formula; symmetry; case; theory; remark; result
HfTeSe4; #10; 2D sheet, 3L; DFT (LDA); -; ionization potential 5.8 eV
Ag3Cu; #129; (100) slab, 8.5 Å slab; r2SCAN+SOC; doubtful; density of states within about 0.2 eV of the Fermi level 0.352 states/eV per atom